When a Sb_Ni center (site 2 of 2) in La4Ni3O8 (I4/mmm, no. 139) (1 of 6 replaced) is calculated with DFT (PBEsol), the density of states within about 0.4 eV of the Fermi level is 0.217 states/eV per atom, the spin polarisation near the Fermi level is -23.34 %, the net spin moment of the cell is 1.62 μB and the largest spin moment on one atom is 0.817 μB.
When B2Fe2Gd (I4/mmm, no. 139) is calculated with TM, the net moment is 1.72 μB/atom.
When a Hf_Ta center in Nb2RuTa2 (I4/mmm, no. 139) (1 of 10 replaced) is calculated with DFT (r2SCAN), the lattice constant a is 3.219 Å, the lattice constant c is 16.48 Å, the mean distance from the doped site to its 14 nearest neighbours is 3.012 Å and the change in volume per atom is 0.591 %.
When Cu3Ge2La (P63/mmc, no. 194) is calculated with MACE-MPA-0 (machine-learned potential) (remark: without LO-TO splitting), the top optical phonon is 194 cm-1.
When Cs2SSr2Te2 (C2/m, no. 12) is calculated with MS2 (remark: doubtful: it includes the strain energy of another functional's geometry), the energy of formation is -1.51 eV/atom.
When Pd4Pt5Rh (P4/mmm, no. 123) is calculated with PET-MAD-S 1.6 (machine-learned potential), the bulk modulus is 200 GPa.
When ordered Ba0.8Ca0.2Te(11-20) (R-3m, no. 166) (film 9.6 angstroms in thickness) is calculated with DFT (r2SCAN), the surface energy is 0.54 J/m2.
We ran DFT (PBEsol) on Ga substituting for Rh in CaRhN (P42/mmc) (1 in 8) and found that its density of states within about 0.4 eV of the Fermi level is 0.441 states/eV per atom.
When BiO6ScSr2(11-20) (R-3, no. 148) (film 5.8 angstroms in thickness) is calculated with HSEsol (remark: doubtful: it includes the strain energy of another functional's geometry), the surface energy is 1.12 J/m2.
We ran DFT (r2SCAN) on Al2As3Ga3N3Sb (P31m, no. 157) and found that its volume is 17.4 Å³/atom.
We ran DFT (r2SCAN) on Gd2CCl (R-3m) and found that its density of states within about 0.2 eV of the Fermi level is 0.256 states/eV per atom, its mean Fermi velocity is 5.095 10⁵ m/s, its spin polarisation near the Fermi level is -11.62 % and its largest spin moment on one atom is 7.093 μB.
We ran HSEsol on CsCl-type CoSi (Pm-3m) and found that its density of states within about 0.4 eV of the Fermi level is 0.095 states/eV per atom, its spin polarisation near the Fermi level is 47.53 % and its largest spin moment on one atom is 1.061 μB.
When the (101) surface of Cu2ZnI4 (I-42m) (5.3 Å film) is calculated with DFT (PBEsol), the electron affinity is 2.84 eV.
We ran mBEEF on Cu2Se3Zr (P21/m, no. 11) (remark: doubtful: it includes the strain energy of another functional's geometry) and found that its energy of formation is -0.78 eV/atom.
We ran r2SCAN+rVV10 on a Lu_Y center (site 2 of 2) in Se5SrY4 (R-3m, no. 166) (25% Lu doping) and found that its density of states within about 0.4 eV of the Fermi level is 0.392 states/eV per atom.
We ran HISS on a (110)-cut slab of MgZn2Zr (about 9 Å thick, with lithium in place of the outermost magnesium) and found that its density of states within about 0.2 eV of the Fermi level is 0.456 states/eV per atom.
We ran DFT (PBEsol) on AlHfPt(10-10) (P-62m, no. 189) (film 18.4 angstroms in thickness) and found that its work function is 4.12 eV.
When a Ni_Co center in Ca2CoCuN2 (Pmmm, no. 47) (1 of 4 replaced) is calculated with r2SCAN+rVV10, the net spin moment of the cell is 1 μB and the largest spin moment on one atom is 1.442 μB.
When ordered TaSe0.25S1.75 (Pm, no. 6) is calculated with r2SCAN+D3(BJ), the density is 7.234 g/cm³, the mean distance to the nearest neighbour is 2.470 Å, the lattice constant a is 5.823 Å, the lattice constant b is 3.361 Å, the lattice constant c is 12.20 Å and the β of the conventional cell is 99.08 °.
When the (010) surface of La3Pt4Ge2 (C2/m) (8.6 Å film) is calculated with vdW-DF2, the work function is 4.07 eV.
When Ge2NiPd(0 1 0) (P21/m, no. 11) (film 5.3 angstroms in thickness) is calculated with HISS (remark: doubtful: it includes the strain energy of another functional's geometry), the surface energy is 1.31 J/m2.
When In3Lu3Se4Te2 (P1, no. 1) is calculated with hybrid DFT (HSE06), the volume is 30.7 Å³/atom.
We ran DFT (r2SCAN) on Gd substituting for Ba in cubic BaSnO3 (Pm-3m) (25% Gd) (remark: doubtful) and found that its net spin moment of the cell is 6.844 μB and its largest spin moment on one atom is 6.958 μB.
We ran r2SCAN+rVV10 on a neutral Mo vacancy in La2GeMoO8 (I-4) (48-atom cell) and found that its calculated widest gap near the Fermi level is 1.065 eV and its calculated gap between filled and empty levels is 0.024 eV.
We ran hybrid DFT (HSE06) on Ge3Mo4V(1 0 1) (I4/mcm, no. 140) (film 10.9 angstroms in thickness) (remark: doubtful: it includes the strain energy of another functional's geometry) and found that its surface energy is 2.03 J/m2.
We ran DFT (r2SCAN) on an O_S center in Cd3SSeTe (P63mc, no. 186) (1 of 6 replaced) and found that its lattice constant a is 4.349 Å, its lattice constant c is 21.26 Å, its mean distance from the doped site to its 4 nearest neighbours is 2.289 Å and its change in volume per atom is -2.255 %.
When a (001)-cut slab of Cu5Pt6Sb (around 12 Å in thickness, indices relative to the ordered structure's axes, outermost Cu exchanged for Au) is calculated with SOGGA, the density of states within about 0.2 eV of the Fermi level is 0.478 states/eV per atom.
When Na2CoSnO4 (P2/m) is calculated with DFT (r2SCAN), the calculated widest gap near the Fermi level is 1.182 eV and the calculated gap between filled and empty levels is 1.182 eV.
We ran DFT (LDA) on Al8Ir2V(0 0 1) (Immm, no. 71) (film 16.6 angstroms in thickness) and found that its work function is 4.87 eV.
We ran DFT (PBEsol) on Co4NiPd(11-20) (P-6m2, no. 187) (film 7.6 angstroms in thickness) and found that its surface energy is 2.51 J/m2.
When MgPt2Si2Y(11-20) (P-3m1, no. 164) (film 8.4 angstroms in thickness) is calculated with r2SCAN+SOC, the surface energy is 1.51 J/m2.
We ran PET-OMat-S (machine-learned potential) on a Nb_W center (next to 9 Al and 3 Cu) in AgAl8CuW2 (P312, no. 149) (1 of 6 replaced) and found that its substitution energy is -0.48 eV.